Calculated properties

Q: What does DFT-r2SCAN give for orthorhombic NbCoMo4 (Cmmm, orthorhombic) (on the lattice of NbWMo4)?
A: The lowest optical phonon at the zone centre (negative if imaginary) is 128.1 cm⁻¹.

Q: What does DFT-HSE06 give for cubic HfMnCuRh (F-43m, cubic)?
A: The lowest optical phonon at the zone centre (negative if imaginary) is 125.0 cm⁻¹.

Q: What does PET-OMat-S (machine-learned potential) give for rhombohedral ZnHg3SeTe3 (R3m, rhombohedral)?
A: The lowest optical phonon at the zone centre (negative if imaginary) is 18.89 cm⁻¹.

Task: estimate the DFT-r2SCAN result for rhombohedral Ti2PdAl3 (R-3m, rhombohedral).
Answer: lowest optical phonon at the zone centre (negative if imaginary) 116.4 cm⁻¹

Task: estimate the DFT-HSE06 result for A15 Nb3Au (-1.5% biaxial strain in the (111) plane).
Answer: lowest optical phonon at the zone centre (negative if imaginary) 71.34 cm⁻¹

Q: What does DFT-r2SCAN give for β-TeO3 (-4.5% biaxial strain in the (11-20) plane)?
A: The lowest optical phonon at the zone centre (negative if imaginary) is 219.6 cm⁻¹, the mean electronic relative permittivity is 4.384 and the long-wavelength refractive index (mean over directions) is 2.094.

Q: What does DFT-r2SCAN give for tetragonal La2AsN (P4/mmm, tetragonal)?
A: The lowest optical phonon at the zone centre (negative if imaginary) is -213.3 cm⁻¹.

Task: estimate the DFT-PBEsol result for trigonal Nb2WMoC4 (P3m1, trigonal).
Answer: lowest optical phonon at the zone centre (negative if imaginary) 107.9 cm⁻¹, resistivity from phonons at 300 K (in the basal plane) 20.55 μΩ cm, resistivity from phonons at 300 K (along c) 93.94 μΩ cm, electron-phonon coupling constant λ 0.507 and electrons' mean free path at 300 K 5.209 nm

Task: estimate the DFT-r2SCAN result for hexagonal RbAcSe2 (P63/mmc, hexagonal).
Answer: lowest optical phonon at the zone centre (negative if imaginary) 25.80 cm⁻¹, mean electronic relative permittivity 4.411, long-wavelength refractive index (mean over directions) 2.100 and birefringence (extraordinary less ordinary index) -0.211

Q: What does DFT-PBEsol give for orthorhombic BaMgTe2 (Cmcm, orthorhombic)?
A: The lowest optical phonon at the zone centre (negative if imaginary) is -39.17 cm⁻¹, the mean electronic relative permittivity is 6.600 and the long-wavelength refractive index (mean over directions) is 2.569.

Task: estimate the DFT-PBEsol result for orthorhombic Ga3AlAs2Sb2 (Pmm2, orthorhombic).
Answer: lowest optical phonon at the zone centre (negative if imaginary) 49.35 cm⁻¹

Task: estimate the DFT-r2SCAN result for trigonal MgZn3Se3Te (P3m1, trigonal) (+0.5% biaxial strain in the (11-20) plane).
Answer: lowest optical phonon at the zone centre (negative if imaginary) 40.17 cm⁻¹

Q: What does DFT-r2SCAN give for cubic CaAgSb (F-43m, cubic)?
A: The lowest optical phonon at the zone centre (negative if imaginary) is 116.8 cm⁻¹.

Task: estimate the DFT-r2SCAN result for monoclinic K2AgTlI4 (P2/m, monoclinic).
Answer: lowest optical phonon at the zone centre (negative if imaginary) -32.20 cm⁻¹, mean electronic relative permittivity 3.789 and long-wavelength refractive index (mean over directions) 1.947

Task: estimate the DFT-r2SCAN result for orthorhombic In2PAs (Pmn21, orthorhombic).
Answer: lowest optical phonon at the zone centre (negative if imaginary) 52.42 cm⁻¹, mean lattice thermal conductivity at 300 K 35.43 W/(m K) and mean lattice thermal conductivity at 300 K with a single isotope of each element 35.53 W/(m K)

Q: What does DFT-r2SCAN give for trigonal Al2BP3 (P3m1, trigonal) (at 1.5 GPa)?
A: The lowest optical phonon at the zone centre (negative if imaginary) is 98.54 cm⁻¹, the mean lattice thermal conductivity at 300 K is 34.56 W/(m K), the lattice thermal conductivity across the c axis at 300 K is 33.80 W/(m K), the lattice thermal conductivity along the c axis at 300 K is 36.10 W/(m K) and the mean lattice thermal conductivity at 300 K with a single isotope of each element is 34.72 W/(m K).